Simulation summary

Ba2SrAs2 [P-3m1] by hybrid DFT (HSE06) (remark: without LO-TO splitting) → maximum zone-center phonon frequency (no LO-TO splitting) 143 cm-1
CrCo2Al [Fm-3m], +1% biaxial strain in the (001) plane by DFT-PBEsol (remark: without LO-TO splitting) → maximum zone-center phonon frequency (no LO-TO splitting) 363 cm-1